At the DFT (r2SCAN) level, LaFeGa5 (P4/mmm) (remark: not the ground state; doubtful: it includes the strain energy of another functional's geometry) shows a heat of formation of -0.29 eV/atom.
According to hybrid DFT (HSE06), SnGeO4 (I-4m2) has a heat of formation of -1.57 eV/atom.
According to MACE-MPA-0 (machine-learned potential), RbMnCl3 (Pm-3m) has a heat of formation of -1.59 eV/atom. Experiment gives RbMnCl3 (hexagonal, hexagonal BaTiO3 type, P63/mmc) a formation enthalpy of -224.7 kcal/mol, or -1.949 eV/atom (298 K, solution calorimetry).
At the r2SCAN+rVV10 level, tetragonal Rb3MnCl5 (#140) shows a heat of formation of -2.12 eV/atom.
According to DFT (PBEsol), Mn6FeGaC2 (Fm-3m) has a heat of formation of -0.03 eV/atom.
At the PET-MAD-S 1.6 (machine-learned potential) level, trigonal RbKPb2Bi2 (#156) shows a heat of formation of -0.38 eV/atom.
According to DFT-LDA, hexagonal NaPbSb (#186) (remark: doubtful: it relaxed to a cell whose proportions differ from the given one's by over 8%) has a heat of formation of -0.22 eV/atom.
At the DFT (r2SCAN) level, monoclinic RuMo2Si2 (#12) shows a heat of formation of -0.26 eV/atom.
According to DFT (PBEsol), tetragonal Ag2FeCuP2O8 (#81) has a heat of formation of -1.38 eV/atom.
According to PET-OMat-S (machine-learned potential), BaCaIrZn6 (P3m1) (remark: doubtful: it relaxed to a cell whose proportions differ from the given one's by over 8%) has a heat of formation of -0.21 eV/atom.
At the r2SCAN+D3(BJ) level, orthorhombic In3Al2Sb4As (#44) (remark: doubtful: it includes the strain energy of another functional's geometry) shows a heat of formation of -0.24 eV/atom.
According to PBEsol+D3(BJ), orthorhombic Cu3ClI2 (#44) has a heat of formation of -0.27 eV/atom.